Formula & Symmetry & Case & Functional & Result \\
\hline
CaLaSe2 & P4/mmm & - & DFT-r2SCAN & lattice constant a 4.263 Å; lattice constant c 6.051 Å \\
Ti4Pt3NiGe4 (titanium platinum nickel germanide) & Amm2, No. 38 & point defect Sb_Ge (next to 4 Pt), substituted fraction x = 1/8 & DFT-r2SCAN & lattice constant a 4.164 Å; lattice constant b 8.357 Å; lattice constant c 11.86 Å; mean distance from the doped site to its 4 nearest neighbours 2.617 Å; change in volume per atom 1.863 % \\
intermetallic Ta2Al & I41/amd, No. 141 & point defect Ti_Ta (next to 6 Al and 6 Ta), substituted fraction x = 1/16 & DFT-r2SCAN & lattice constant a 3.969 Å; lattice constant c 26.00 Å; mean distance from the doped site to its 12 nearest neighbours 2.888 Å; change in volume per atom -0.332 % \\
ThTl2Au2Te4 (thorium thallium gold telluride) & C2/m, No. 12 & - & DFT-PBEsol & lattice constant a 16.74 Å; lattice constant b 4.540 Å; lattice constant c 8.261 Å \\
Zr2Ta3Ge4 (zirconium tantalum germanide) & P21/c, No. 14 & point defect Sc_Ta (14-fold site), substituted fraction x = 1/12 & DFT-r2SCAN & lattice constant a 6.987 Å; lattice constant b 6.982 Å; lattice constant c 6.863 Å; mean distance from the doped site to its 14 nearest neighbours 2.996 Å; change in volume per atom 0.566 % \\
intermetallic Pd3In & Pm-3m, No. 221 & point defect Mn_In, substituted fraction x = 1/8 & DFT-PBEsol & lattice constant a 3.955 Å; mean distance from the doped site to its 12 nearest neighbours 2.757 Å; change in volume per atom -1.113 % \\
Si9C & I-4, No. 82 & - & DFT-r2SCAN & lattice constant a 8.215 Å; lattice constant c 5.220 Å \\
Bi2O2Te & I4/mmm, No. 139 & point defect Pd_Bi, substituted fraction x = 1/10 & DFT-PBEsol & lattice constant a 3.927 Å; lattice constant c 13.50 Å; mean distance from the doped site to its 4 nearest neighbours 2.666 Å; change in volume per atom 4.759 % \\
ordered Hf0.375Zr0.375Ti0.25N & Cm, No. 8 & - & DFT-r2SCAN & lattice constant a 10.54 Å; lattice constant b 3.172 Å; lattice constant c 11.00 Å \\
VPt2Se6 (vanadium platinum selenide) & P-31m, No. 162 & - & rVV10 & lattice constant a 6.484 Å; lattice constant c 5.402 Å \\
Fe3Pt4Cu & P4/mmm & Mn substituting for Fe (site 2 of 2), 16.7% Mn & DFT-PBEsol & lattice constant a 2.705 Å; lattice constant c 14.67 Å; mean distance from the doped site to its 12 nearest neighbours 2.669 Å; change in volume per atom 0.357 % \\
Bi2Si3O9 & P63/m & Ge substituting for O (next to 2 Si), 1 in 18 & DFT-PBEsol & lattice constant a 6.805 Å; lattice constant c 10.00 Å; change in volume per atom 7.003 % \\